transition-state theory on rev-vdW-DF2//r2SCAN+rVV10 predicts that the ligand transfer F* + Al(CH3)2(OCH3) → OCH3* + AlF(CH3)2, which hands OCH3 to a top La atom (originally bonded to 9 F) on LaF3(0001) surface (1.33 nm² cell) (remark: r2SCAN+rVV10 missed its lab check on barriers; a higher saddle may lie on the way; a lower path may exist; other bonds change too; the products lie above the transition state) has a log10 of the rate constant of crossing the barrier in s⁻¹ (from the adsorbed state, 150 °C) of -1.5, a log10 of the rate constant of crossing the barrier in s⁻¹ (from the adsorbed state, 250 °C) of 1.1 and a log10 of the rate constant of crossing the barrier in s⁻¹ (from the adsorbed state, 350 °C) of 2.9.